DFT results

We ran MACE-MPA-0 (machine-learned potential) on Y3Lu3Al2O2 (Fmmm, orthorhombic) and found that its VRH shear modulus G is 53.93 GPa, its Hill-averaged Young's modulus is 132.2 GPa, its highest phonon frequency at q = 0 for the cell used in the calculation is 362.1 1/cm, its VRH Poisson's ratio is 0.226, its longitudinal sound speed in the polycrystalline material is 4.671 km s⁻¹ and its transverse wave speed cT in a polycrystalline solid is 2.780 km s⁻¹. We ran DFT-PBEsol on Ba3Sr3B2P2O6 (P-6m2, hexagonal) and found that its VRH shear modulus G is 33.02 GPa, its Hill-averaged Young's modulus is 82.31 GPa, its highest phonon frequency at q = 0 for the cell used in the calculation is 1221 1/cm, its ΔH_mix relative to Sr3BPO3 (P63/mmc) and Ba3BPO3 (P63/mmc) is 14.82 meV atom⁻¹, its VRH Poisson's ratio is 0.246 and its longitudinal sound speed in the polycrystalline material is 4.725 km s⁻¹. When Ba2AgO2F (R-3m) is calculated with PET-OMAD-S (machine-learned potential), the VRH shear modulus G is 13.44 GPa, the Hill-averaged Young's modulus is 36.96 GPa, the elastic constant C11 is 75.41 GPa, the elastic constant C12 is 46.91 GPa, the elastic constant C13 is 36.16 GPa and the elastic constant C33 is 59.99 GPa. When SrCu2SiS3Se (P1, triclinic) is calculated with PET-MAD-S 1.6 (machine-learned potential), the VRH shear modulus G is 19.16 GPa, the Hill-averaged Young's modulus is 49.94 GPa, the VRH Poisson's ratio is 0.303, the longitudinal sound speed in the polycrystalline material is 4.080 km s⁻¹, the transverse wave speed cT in a polycrystalline solid is 2.168 km s⁻¹ and the elastic-constant Debye temperature TD is 260.3 K. When CsRb2P (Fm-3m) is calculated with PET-OMat-S (machine-learned potential), the VRH shear modulus G is 4.86 GPa, the Hill-averaged Young's modulus is 12.96 GPa, the elastic constant C11 is 17.14 GPa, the elastic constant C12 is 10.73 GPa, the elastic constant C44 is 6.43 GPa and the VRH Poisson's ratio is 0.332. We ran EAM (force field) on Ti2MoCu (P4/mmm, tetragonal) (remark: doubtful: it relaxed to a cell whose proportions differ from the given one's by over 8%) and found that its VRH shear modulus G is 59.23 GPa, its Hill-averaged Young's modulus is 154.9 GPa, its elastic constant C11 is 190.5 GPa, its elastic constant C12 is 107.1 GPa, its elastic constant C13 is 111.7 GPa and its elastic constant C33 is 169.3 GPa. When K2HfWO6 (Fm-3m, cubic) is calculated with PET-OMAD-S (machine-learned potential), the VRH shear modulus G is 111.0 GPa, the Hill-averaged Young's modulus is 276.1 GPa, the VRH Poisson's ratio is 0.243, the longitudinal sound speed in the polycrystalline material is 6.865 km s⁻¹, the transverse wave speed cT in a polycrystalline solid is 4.000 km s⁻¹ and the elastic-constant Debye temperature TD is 564.2 K. When Zn2Hg2Se3Te (P3m1, trigonal) is calculated with Stillinger-Weber (force field), the VRH shear modulus G is 21.68 GPa, the Hill-averaged Young's modulus is 57.84 GPa, the elastic constant C11 is 93.77 GPa, the elastic constant C12 is 46.19 GPa, the elastic constant C13 is 38.93 GPa and the elastic constant C33 is 87.90 GPa.